## Pt₂Ga (012) surface (#51)
r2SCAN meta-GGA results
surface energy: 1.50 J/m2

## Zn2GaO2N (Cmc21)
HSE06+D3 results
net magnetization: 0.00 Bohr magnetons per atom

## La₃InTe₂ (#71)
r2SCAN+rVV10 results
formation energy per atom: -1.43 eV/atom

## FeW₇S₁₆ (#8), spin-paired calculation
HSE06+D3 results
average volume per atom: 16.6 Å³/atom

## SrSn₃Se₄ (#166)
r2SCAN meta-GGA results
modulus of rigidity (G): 30 GPa
Young's modulus of elasticity: 74 GPa

## LuSF (R-3m)
r2SCAN meta-GGA results
density: 6.84 g/cc
energy above the convex hull of competing phases: 22 meV/atom
crystal binding energy relative to isolated atoms: 5.95 eV/atom
expt.: LuSF (hexagonal β, P63/mmc): density = 6.73 g/cm³ (X-ray density)

## Pr₃Ni₆Si₂ (#229)
r2SCAN meta-GGA results
average volume per atom: 16.2 Å³/atom

## HfP₂O₇ (#14)
r2SCAN meta-GGA results
density: 3.96 g/cc
energy above the convex hull of competing phases: -117 meV/atom
crystal binding energy relative to isolated atoms: 6.19 eV/atom
expt.: HfP2O7 (Pa-3): density = 4.278 g/cm³ (X-ray)